Formula; Symmetry; Case; Theory; Remark; Result
isolated neutral Rh–Pb atom pair; -; lowest electronic state found, spin-unrestricted; scalar-relativistic Hartree-Fock; unlike r2SCAN's; "net number of unpaired spins (0.5 Å apart) 3; net number of unpaired spins (1.4 Å apart) 3"
Pt3Ti; No. 221; shear displacement of 1/2[1-10] across the (111) slip plane, between atomic planes 2.26 Å apart; RPBE on r2SCAN geometries; not checked against measurements; "unstable stacking fault energy (relaxed only along the normal) 707 mJ/m²; fault energy after the whole slip (relaxed only along the normal) 334 mJ/m²"
SrNi2As2; No. 139; r2SCAN structure; PBEsol + Boltzmann transport with a constant mean free path; "the same calculation in r2SCAN missed its lab check; so anisotropic that a polycrystal's value can lie far from the mean"; "apparent carrier density from the size of the mean Hall coefficient at 295 K 41.1 ×10²² cm⁻³; Hall mobility at 295 K per nm of mean free path 0.129 cm²/(V s)"
an extra Rh atom in amorphous TiN; -; relaxed from the largest voids, mean over sites; PBEsol on r2SCAN geometries; "the same calculation in r2SCAN missed its lab check; a learned potential made the glass; single hops understate the barrier to diffusion"; "barrier of the easiest single hop 1.73 eV; solution energy at the easiest hop's saddle (against bulk Rh) 2.10 eV"
diamond cubic elemental silicon; -; substitutional platinum impurity neighboring a substitutional aluminum impurity, charge 0, spin 1/2, about C1 symmetry, nucleus: Si with 1 Pt at 2.34 Å and 3 Si at 2.34 to 2.39 Å, 4.02 Å from the atom with the most spin; DD-PBE0 on HSE06 geometries; the isotropic part lacks core polarization; "isotropic ²⁹Si hyperfine coupling a -23.1 MHz; axial ²⁹Si hyperfine coupling b (A∥ = a + 2b) -8.22 MHz"
Ru(CO)2* → Ru(CO)* + CO* step on ruthenium/silicon-terminated CsCl-type RuSi(110); -; -; r2SCAN+rVV10//rev-vdW-DF2; this method puts whole depositions too far uphill; reaction energy (each species adsorbed separately) 0.44 eV
aluminum and tantalum co-doped tetragonal-phase Hf0.5Zr0.5O2 (P42/nmc), at 3.12% and 3.12% of cation sites, respectively; -; stress-free, one quasi-random Hf15Zr15AlTaO64 cell; r2SCAN+rVV10; not checked against measurements; theoretical band gap (counting any defect levels) 4.44 eV
a-InGaZnO (In:Ga:Zn = 1:3:2); -; "O atom (bonded to 1 In and 3 Ga; 3.33 Å from the defect) at interstitial H (charge -1; as a hydroxyl; nearest metals Zn at 2.4 Å, Zn at 2.5 Å, Ga at 2.5 Å, Zn at 2.8 Å and In at 3.1 Å)"; HSE06 on r2SCAN geometries; "such values missed their lab check; a learned potential made the glass; metals trap two of the electrons, and in HSE06 such forms are almost never as stable as charge +1; includes a lasting rearrangement of the glass; the sign means little, as η is near 1"; quadrupole coupling C_Q of ¹⁷O 2.84 MHz
the gas-phase dissociative ionization e⁻ + ZnEt(CF3) → Zn(CF3)⁺ + C2H5 + 2 e⁻; -; -; ωB97M-V//ωB97X-D3(BJ); not checked against measurements; thermochemical threshold energy at 0 K 11.11 eV
F on Se's site in free-standing monolayer PdSe2 (pentagonal); -; -; rev-vdW-DF2; "a lower bound, as the guest's own compounds aren't counted; not checked against measurements"; "formation energy when neutral (Se-rich, with F from F2 gas) -0.80 eV; formation energy when neutral (Pd-rich, with F from F2 gas) -0.99 eV"
clean, distorted cubic TaN(100) surface; -; "I atom (in H2ISi; bonded to Si, and to Ta of the surface) of reacted SiH2I2 (split into H2ISi (on Ta) and I (on Ta)), coverage 0.65 per nm²"; r2SCAN ΔSCF on r2SCAN+rVV10 geometries; "its lab check passed, but had no case like this; the thin slab distorts; the surface is metastable, as it has a lower form; the slab is probably too thin, so it may be 0.4 eV off; other products may be lower"; core-level I 3d5/2 binding energy (from the Fermi level, calibrated to one measured line) 620.38 eV
gaseous AlMe3(C2H4); -; name: (ethylene)trimethylaluminium; binary-encounter-Bethe (BEB) theory on Hartree-Fock orbitals with an ωB97M-V threshold; not checked against measurements; "peak total electron-impact ionization cross section 17.7 Å²; electron energy at the peak of the ionization cross section 69 eV"
bare (111)-oriented rhodium surface; -; "surface Rh atom (bonded to 9 Rh, and to O of the adsorbate; 0.1 Å above the adsorbate-free surface's top heavy atom) beside intact adsorbed MeOH, coverage 1.01 per nm²"; r2SCAN on r2SCAN+rVV10 geometries; -; "Bader charge of Rh (ground state) 0.11 e; Bader charge of Rh (with the core hole, counting its charge) -0.02 e"
a-InGaZnO (In:Ga:Zn = 2:1:3); -; "Zn atom (neighbours O at 1.89, 1.94 and 1.96 Å; nearest metal In at 2.97 Å; 1.82 Å from the defect) at an O vacancy (charge +1; the missing O was bonded to 2 In and 2 Zn; nearest metals In at 1.8 Å, Zn at 1.8 Å, Zn at 2.4 Å, In at 2.4 Å and Zn at 3.7 Å)"; LAK on r2SCAN geometries; "not checked against measurements; a learned potential made the glass; it may ionize in a larger cell; the isotropic part lacks core polarization; this form is never the stable one in HSE06"; "isotropic ⁶⁷Zn hyperfine coupling 64.1 MHz; principal ⁶⁷Zn hyperfine value (smallest in size) 54.4 MHz; principal ⁶⁷Zn hyperfine value (middle in size) 56.4 MHz; principal ⁶⁷Zn hyperfine value (largest in size) 81.4 MHz"
a-InGaZnO (In:Ga:Zn = 1:4:1); -; "Ga atom (neighbours O at 1.86, 1.86, 1.93, 1.95 and 1.98 Å; nearest metal In at 2.99 Å; 2.12 Å from the defect) at an O vacancy (charge +1; the missing O was bonded to 1 In and 3 Ga; nearest metals Ga at 1.8 Å, Ga at 2.1 Å, Ga at 2.5 Å, In at 2.5 Å and Ga at 3.2 Å)"; LAK on r2SCAN geometries; "not checked against measurements; a learned potential made the glass; the isotropic part lacks core polarization; this form is never the stable one in HSE06"; "isotropic ⁶⁹Ga hyperfine coupling -5.5 MHz; principal ⁶⁹Ga hyperfine value (smallest in size) 0.7 MHz; principal ⁶⁹Ga hyperfine value (middle in size) -8.4 MHz; principal ⁶⁹Ga hyperfine value (largest in size) -9.0 MHz"
α-cristobalite SiO2(101) slab with single (Q3) silanols at a coverage of 4.9 nm⁻²; -; "Al atom (in C4H10AlO4; bonded to 2 O, and to 2 O of the surface) of the adsorbed product of the step O-AlMe(OiPr)* + O3 → O-Al(OiPr)(OOOMe)* (earlier: AlMe2(OiPr) monomer binds at O-H and loses Me as CH4), coverage 0.61 per nm²"; HSE06 ΔSCF on r2SCAN+rVV10 geometries; "its lab check passed, but had no case like this; its calibration, in a metal, may not carry over; the product may have lower forms"; core-level Al 2p3/2 binding energy (from the vacuum level of the adsorbate-free surface, calibrated to one measured line) 80.28 eV